First-principles data

Crystal	Space group	System	Functional	Remark	Result
amorphous Al2O3 with 7.2 OH per nm²	-	Cl atom (in HCl, which has no bond to the surface; bonded to H) of reacted PCl3 (split into Cl2P (on O) and HCl (with H from the slab, with no bond to the surface)), coverage 0.90 per nm²	PBEsol ΔSCF on r2SCAN+rVV10 geometries	its lab check passed, but had no case like this; one small patch, and a learned potential made the glass; the surface is metastable, as it has a lower form; other products may be lower	Cl 2p3/2 binding energy (referenced to the vacuum level of the adsorbate-free surface, calibrated to one measured line) 205.93 eV
Al-terminated θ-CuAl2(110) / C54 TiSi2(001) junction	-	listed from the bottom up, strained by up to 1.4%, each crystal's close-packed rows turned from the last one's by 1°, with a the shortest axis and c the longest	r2SCAN meta-GGA	this method missed its lab check; an idealized interface; it has moments that may be an artifact; a lower structure may exist	interfacial work of adhesion between the CuAl2 underlayer and the TiSi2 overlayer 2.58 J/m2
CH2CHC* → CHCHC* + H* on N/Ti-terminated TiN(100)	-	-	rev-vdW-DF2	-	breaking C-H bond distance at the TS 1.54 Å; imaginary frequency of the transition state (magnitude, rigid slab) 1178 cm-1; Bader charge on the adsorbate in the transition state (net) -0.44 e; ZPE correction to Ea,fwd -0.12 eV
a-InGaZnO4 cooled at a rate of 3 × 10¹² K/s	-	Zn atom (bonded to 4 O; 3.54 Å from the defect) at interstitial H (charge +1; as a hydroxyl; nearest metals Zn at 2.6 Å, Ga at 2.6 Å, Zn at 2.7 Å, In at 2.8 Å and In at 3.2 Å)	HSE06 on r2SCAN geometries	such values missed their lab check; a learned potential made the glass; includes a lasting rearrangement of the glass	⁶⁷Zn NMR quadrupolar coupling parameter C_Q -13.4 MHz
Pca2_1 ZrO2:(Ga,Sc) with 6.25% Ga and 6.25% Sc on the cation sublattice and 3.12% charge-compensating V_O on the O sublattice	-	stress-free, one quasi-random Zr28Ga2Sc2O62 cell, lowest unconstrained path found for polarization reversal in 32 formula units	DFT (PBEsol)	not checked against measurements; the polar phase is strongly distorted	transition-state energy for polarization switching, relative to the initial polar state 41.6 meV per formula unit
Ga atom inserted into amorphous Si3N4	-	mean over cells' lowest sites	PBEsol on r2SCAN geometries	not checked against measurements; a learned potential made the glass; the guest binds to a flaw of the glass in some cells; charge or spin leaves the guest in some cells	charge-state transition level (+1/0) referenced to the VBM 2.08 eV
AlMe2Cl adsorbed on bare Si(111), with adatoms and rest atoms (2×2)	-	coverage 0.65 per nm², reacted: split into AlCH3Cl (on Si) and CH3 (on Si), 1 Al-C bond opened	HSE06-D3//r2SCAN+rVV10	the same calculation in r2SCAN+rVV10 missed its lab check; counts from the monomer, though the vapour can be largely dimers; other products may be lower	reactive chemisorption energy, gas-phase reference (negative = exothermic) -2.97 eV
GaN	P63mc	wurtzite structure, under a constant hydrostatic tension of 2 GPa, in shear on (0001) along [1-100], other stresses relaxed, stress and strain counted from the hydrostatic state	HSE06 on r2SCAN geometries	on a coarse k-mesh that may miss the band edges	energy gap Eg at the strain of maximum r2SCAN stress 1.83 eV
monoclinic Ga2O3	-	B_Ga, on the 4i site with 4 O neighbours at a mean 1.85 Å	DD-RSH-CAM	-	d_min(B–O), q = +2 1.40 Å; B off-site displacement, q = +2 0.43 Å; d_min(B–O), q = +1 1.39 Å; B off-site displacement, q = +1 0.60 Å; d_min(B–O), q = 0 1.38 Å; B off-site displacement, q = 0 0.58 Å
substrate-free HfO2 film with a thickness of 7 cation layers, cut parallel to the (100) plane of the polar Pca21 crystal	-	polar axis c, bare	one-shot HSE06 on r2SCAN+rVV10 orbitals and geometries	this method missed its lab check; the k-mesh can miss a band edge	ionization energy from the bulk VBM averaged over both surfaces 8.80 eV
CoCl2(10-14)	-	reaction Co* + 2 Cl* + TMEDA(g) → Co vacancy + CoCl2(TMEDA)(g) (TMEDA = tetramethylethylenediamine) at a top Co atom (originally bonded to 5 Cl), 1.49 nm² cell	r2SCAN+rVV10	not checked against measurements	overall energy of reaction per atom etched 0.47 eV
bare TiN(100) surface relative to an amorphous Si3N4 surface with NH2 and NH densities of 4.3 and 4.3 nm⁻²	-	initial uptake of (2,4-dimethylpentadienyl)(ethylcyclopentadienyl)ruthenium after the inhibitor ethanol (100 Pa; a full layer wherever it stays), precursor at 10 Pa	transition-state theory on optB88-vdW//r2SCAN+rVV10 (no better than guessing on published processes)	r2SCAN+rVV10 missed its lab check on sticking probabilities; first steps on ideal surfaces, not a film's selectivity; one patch of a glass that a learned potential made; the slab has a lower form; this approach missed its lab check on selectivity; uptake on Si3N4 is rough; uptake on TiN(100) is rough	log₁₀(r(TiN(100))/r(Si3N4)), T = 250 °C -48.6; log₁₀(r(TiN(100))/r(Si3N4)), T = 350 °C -41.8
BeTe	F-43m	1/2[1-10](111) slip, in the glide set	HSE06 on r2SCAN geometries	not checked against measurements	unstable stacking energy, atoms relaxed only perpendicular to the fault plane 2739 mJ/m²
SiOCH, modeled as methylated amorphous SiO2 with 2.8 Si-CH3 and 1.4 OH per nm²	-	bis(ethylcyclopentadienyl)ruthenium adsorbed on a full inhibitor layer of (tert-butyl)(dimethylamino)dimethylsilane (bound by SiMe2(tBu)(NMe2) + H* → SiC6H15* + C2H7N; 0.7 per nm²), 1.45 nm² cell	ωB97M-V//r2SCAN+rVV10	not checked against measurements; one patch of a glass that a learned potential made; the slab may have a lower form	E_ads of the molecule (negative = bound) -0.93 eV
6R-CaSi2	R-3m	-	r2SCAN meta-GGA	not checked against measurements	ħ²ω_p² (Drude, E ∥ a) 8.08 eV²; (ħω_p,c)² 4.92 eV²
Br adsorbed on clean Al(110), coverage 13.3 nm⁻²	-	reaction 1/2 Br2(g) → Br(surface), 0.90 nm² cell	r2SCAN+rVV10	this method missed its lab check; a rebuilt layer, which a real surface needn't reach	average ΔE of reaction over the coverage range from zero to the present coverage -1.99 eV; coverage-averaged reaction energy, 8.9 nm⁻² → this coverage -1.84 eV
gas-phase adduct of Zn(CH3)2 with N2H4 preceding protonolysis to Zn(NH2NH)(CH3) and CH4	-	singlet	ωB97X-D3(BJ)	-	H–C distance (bond formed in the reaction) 2.55 Å; Mayer bond order (MBO) of the H–C bond created during the reaction 0.03
complex of substitutional Ge_B and a neighboring H adatom in an isolated h-BN monolayer	-	-	r2SCAN+rVV10	depends on the cell's size; a lower bound, as the guest's own compounds aren't counted; not checked against measurements	formation energy when neutral (B-rich, with Ge from diamond-structure Ge and H from H2 gas) 3.50 eV; formation energy when neutral (N-rich, with Ge from diamond-structure Ge and H from H2 gas) 0.81 eV
180° polarization domain wall with (110) as its wall plane in ferroelectric tetragonal PbTiO3	-	at +1% biaxial strain across the polar axis	r2SCAN meta-GGA	the same calculation in r2SCAN+rVV10 missed its lab check	wall width 2ξ of a tanh profile 2.4 Å
3C-SiC	F-43m	Sr on C's site, charge +4, no free-carrier scattering	r2SCAN + T-matrix and Boltzmann transport	this method missed its lab check on dopants that give free carriers; the defect's scattering is probably a little low; rough, as an atom is too loosely held to be harmonic	phonon thermal conductivity at room temperature and a defect density of 1 × 10¹⁷ cm⁻³ 498 W/m·K; κph (T = 300 K, n_def = 1 × 10¹⁸ cm⁻³) 476 W/m·K; κph (T = 300 K, n_def = 1 × 10¹⁹ cm⁻³) 379 W/m·K; lattice heat conductivity for 1 × 10²⁰ defects per cubic centimetre at room temperature 159 W/m·K
gas-phase ion-pair formation e⁻ + SiMe3(NiPr2) → SiMe2(NiPr2)⁺ + CH3⁻ + e⁻	-	-	r2SCAN-D4//ωB97X-D3(BJ)	not checked against measurements	reaction threshold energy from thermochemistry at 0 K 8.93 eV
HfSiO4	I41/amd	Ti on Si's site	HSE06 hybrid DFT	-	d_min(Ti–O), q = +2 1.76 Å; Ti off-site displacement, q = +2 1.01 Å; d_min(Ti–O), q = 0 1.76 Å; Ti off-site displacement, q = 0 0.00 Å; d_min(Ti–O), q = -1 1.85 Å; Ti off-site displacement, q = -1 0.00 Å
vacant O site near the interface of the HfO2/SiO2 stack on the (110) face of Si	-	2.9 Å into the amorphous HfO2 from interface 2, the first interface of SiO2 with HfO2, at a site bonded to 4 Hf	HSE06 hybrid DFT	one site in one model	total spin magnetic moment (q = +1) 1 μ_B; shortest Hf–Hf internuclear distance across the vacancy with defect charge q = +1 3.54 Å; Hirshfeld spin moment of the Hf atom carrying the most spin, charge state +1 0.31 μ_B
clean Si(001)-(2×1) under +3.0% biaxial strain	-	reaction P (second layer) + Si (top layer) → P (top layer) + Si (second layer) (direct exchange between the top two layers; the two bonded atoms swap places directly, with no adatom or vacancy to help), 2.51 nm² cell	RPBE//r2SCAN+rVV10	not checked against measurements; a bare dimer is flat rather than buckled in some state; its electronic state is in doubt; on this stretched face a flat dimer may be lower	ΔrE -0.46 eV
the reaction CH3CNHC* → CH3CNC* + H* on Rh(111)	-	-	r2SCAN+rVV10//rev-vdW-DF2	the same calculation in rev-vdW-DF2 missed its lab check; the slab's lower magnetic state isn't used	transition-state energy relative to the adsorbed reactant 1.30 eV
bare Ru(0001)	-	RuO4 adsorbed on a full inhibitor layer of CF3COOH (bound by CF3COOH → C2O2F3* + ½ H2; 6.3 per nm²), less one molecule per cell,, 1.57 nm² cell, gas at 10 Pa	transition-state theory on optB88-vdW//r2SCAN+rVV10	not checked against measurements; it binds more strongly between the inhibitors; with estimated vibrations	log10 of the fractional coverage of physisorbed or chemisorbed intact molecules in equilibrium with the gas at 250 °C, not counting reactions -9.2
an isolated pair of neutral Zn and Sr atoms	-	lowest electronic state found, classical scattering by the repulsive part of the potential, by centre-of-mass energy	scalar-relativistic CCSD(T)	not checked against measurements; less sure, as one determinant describes the pair poorly	momentum-transport cross section for collisions at 100 eV 4.11 Å²; momentum-transport cross section for collisions at 300 eV 2.49 Å²; momentum-transport cross section for collisions at 1000 eV 1.39 Å²; momentum-transport cross section for collisions at 3000 eV 0.731 Å²
the reaction CCC* → C2* + C* on Ir(211)	-	-	r2SCAN+rVV10//rev-vdW-DF2	not checked against measurements	energy of reaction with all species adsorbed separately -0.91 eV
ferroelectric o-phase (Pca21) Hf0.5Zr0.5O2 (001) layer between two grounded Mo (110) contacts	-	8 cation planes thick, ordered alloy, bcc Mo strained to fit the film, abrupt single-domain model, polarization counted from cubic fluorite, with La in place of all the outermost cations and 1/2 O removed for each outermost cation at its top interface, polarized away from the top interface, at the interface that the polarization points toward	r2SCAN+rVV10	not checked against measurements; the film reconstructed here	interface distance d from the film's terminal cations to the electrode's first atomic layer 2.57 Å; first-layer buckling of the electrode 0.40 Å; electrode Bader charge (half nearest the interface) 0.63 e/nm²; average net Bader charge of the outermost O in the film -1.26 e; z(outermost O) − z(outermost cations) in the film (z pointing outward) 1.25 Å
amorphous InGaZnO_x (In/Ga/Zn molar ratio 5/1/3)	-	O atom (bonded to 1 In and 2 Ga; 3.90 Å from the defect) at interstitial H (charge +1; as a hydroxyl; nearest metals Zn at 2.4 Å, In at 2.7 Å, Ga at 2.8 Å, In at 2.8 Å and Zn at 3.0 Å)	HSE06 on r2SCAN geometries	such values missed their lab check; a learned potential made the glass	C_Q(¹⁷O) 5.81 MHz
polar orthorhombic Hf0.5Zr0.5O2 (S.G. 29, Pca21), 3.12% O site vacancies, uncompensated	-	(001) film at +2% biaxial strain, one quasi-random Hf16Zr16O62 cell	r2SCAN+rVV10	-	cell volume normalized per cation site 34.27 Å^3; average anion off-centring along the polar direction, relative to the fluorite sites 0.289 Å; σin-plane, mean (+ tensile, − compressive) 8.4 GPa
rutile GeO2	-	Zn_Ge	r2SCAN with HSE06 band edges	a further charge may be stable	highest stable charge state 0.00 e; lowest stable charge state -2 e